Calculations on TiNbCSi in R3m with GGA-PBE yield a volume per atom of 13.7 Å³ per atom.

With r2SCAN meta-GGA, we obtain for In in P6/mmm, No. 191 a c44 of -9.45 GPa.

With GGA-PBEsol, we obtain for Ni3Al5 in P4/mmm, No. 123 an a of 3.838 Å, a unit-cell parameter c of 6.910 Å, a calculated density of 5.072 g cm⁻³, a mean nearest-neighbour distance of 2.533 Å, a shortest Al–neighbor distance in the first coordination shell of 2.482 Å and a largest Al–ligand distance in the first coordination shell of 2.714 Å.

Calculations on Ga3AlN4 in C2/m, No. 12 with GLLB-SC (remark: doubtful) yield an effective mass of electrons of 0.32 m_e.

With WC, we obtain for Ba2GaNbO6 in Pmm2, No. 25 (remark: doubtful: it includes the strain energy of another functional's geometry) a formation energy from the elements of -2.86 eV atom⁻¹.

Calculations on SrSc2HfO6 in Imm2, No. 44 with optB88-vdW yield a calculated bandgap energy of 3.90 eV.

With GGA-PBE, we obtain for TaTiAl2 in I4/mmm a lowest ω_opt(Γ) (< 0 if imaginary) of 128.8 cm-1.

With vdW-DF, we obtain for LiAsCr4O8 in I-4m2, No. 119 a maximum site-projected spin moment of 2.670 μB.

Calculations on Al2NP in P3m1, No. 156 (-2% biaxial strain in the (0001) plane) with PET-OMat-S (machine-learned potential) (remark: without LO-TO splitting) yield a top zone-centre optical mode of 639 cm-1.

Calculations on Ni8GeSi7 in Pm with r2SCAN meta-GGA yield a formation energy from the elements of -0.44 eV atom⁻¹.

Calculations on Ge2SnSiO8 in Pm, No. 6 (+1% biaxial strain in the (001) plane) with PET-OMat-S+D3(BJ) (machine-learned potential) yield a volume per atom of 9.9 Å³ per atom.

With SCAN, we obtain for YReIr2Si2 in Cmmm, No. 65 (remark: doubtful: it includes the strain energy of another functional's geometry) a formation energy from the elements of -0.76 eV atom⁻¹.